Simulation summary

- Hf4S2Se3Te3 in P3m1, under uniaxial strain of +2% in the [1-100] direction: PBE+D3(BJ) mean transverse strain -0.412 %
- AlTiNbO6 in P42nm, +3% uniaxial strain along [110]: PBEsol mean transverse strain -0.358 %
- BiSbS3 in R3m, +3% uniaxial strain along [1-100]: PBE+D3(BJ) mean transverse strain -0.982 %
- HfSSe in P3m1, -4.5% uniaxial strain along [0001]: PBE+D3(BJ) mean transverse strain 0.399 %
- Ga5NiLu3 in P-62m, under uniaxial strain of +0.5% in the [0001] direction: PBE mean transverse strain -0.116 %
- hcp Ag in P6_3/mmc, under uniaxial strain of +1% in the [0001] direction: PBE mean transverse strain -0.298 %
- Mo4SSeTe6 in P3m1, +2.25% uniaxial strain along [11-20]: rev-vdW-DF2 mean transverse strain -0.494 %
- Re2CaBaH18 in P-3m1, under uniaxial strain of +2.4% in the [0001] direction: PBE mean transverse strain -0.703 %
- PdNi in R-3m, -0.5% uniaxial strain along [11-20]: PBE mean transverse strain 0.157 %
- Al4IrPt3 in R3, under uniaxial strain of -2% in the [0001] direction: PBEsol mean transverse strain 0.721 %
- ordered W0.25Mo0.75N in P-3m1, under uniaxial strain of -1% in the [1-100] direction: LDA mean transverse strain 0.262 %
- Li2SbNbO6 in R-3, under uniaxial strain of +1% in the [11-20] direction: PBEsol mean transverse strain -0.223 %
- VLuS4 in I4_1/amd, under uniaxial strain of -3% in the [110] direction: r²SCAN mean transverse strain 1.223 %
- Sn3Si3C4Ge2 in P3m1, under uniaxial strain of -4.5% in the [1-100] direction: rev-vdW-DF2 mean transverse strain 0.882 %
- TlMo3Te3 in P6_3/m, under uniaxial strain of -2.4% in the [0001] direction: PBEsol mean transverse strain 0.910 %
- Al2Ga2InN5 in R3m, under uniaxial strain of +3% in the [1-100] direction: PBEsol mean transverse strain -0.729 %
- Li2NaF3 in I4/mmm, under uniaxial strain of -1% in the [001] direction: PBE mean transverse strain 0.265 %
- rutile SnO2 in P42/mnm, -3% uniaxial strain along [001]: PBEsol mean transverse strain 1.122 %
- CuCs3F5 in P4/mbm, under uniaxial strain of +3% in the [110] direction: r²SCAN mean transverse strain -0.698 %
- Al3Ga2In3N8 in P3m1, under uniaxial strain of -1.2% in the [11-20] direction: PBE mean transverse strain 0.302 %
- Pr2O3 in P-3m1, under uniaxial strain of +3% in the [1-100] direction: PBEsol mean transverse strain -1.111 %
- Mg2ZnCdO4 in P-4m2, -1% uniaxial strain along [110]: PBEsol mean transverse strain 0.440 %
- LiNbO3-type SnZnO3 in R3c, under uniaxial strain of -2% in the [11-20] direction: PBEsol mean transverse strain 0.699 %
- Co8Ta3Ti in P3m1, under uniaxial strain of -1.5% in the [0001] direction: LDA mean transverse strain 0.418 %
- Ga2Tl2Se3Te in P3m1, under uniaxial strain of +2.4% in the [11-20] direction: PBE+D3(BJ) mean transverse strain -0.728 %
- CdPbSSe in P3m1, under uniaxial strain of +0.5% in the [11-20] direction: r²SCAN mean transverse strain -0.171 %
- Al2Se3 in P-3m1, under uniaxial strain of +2.4% in the [1-100] direction: PBE+D3(BJ) mean transverse strain -0.504 %
- ordered CdS0.5Se0.5 in P3m1, under uniaxial strain of +0.5% in the [0001] direction: PBEsol mean transverse strain -0.164 %
- PbCsFBr2 in P4/mmm, under uniaxial strain of -1.5% in the [110] direction: LDA mean transverse strain 0.611 %
- β-Si3N4, under uniaxial strain of +1.6% in the [0001] direction: PBE mean transverse strain -0.287 %
- Cd3Zn3Se2Te4 in P3m1, +2% uniaxial strain along [1-100]: PBE mean transverse strain -0.587 %
- W3TaSi8 in I4/mmm, under uniaxial strain of +3% in the [001] direction: PBE mean transverse strain -0.548 %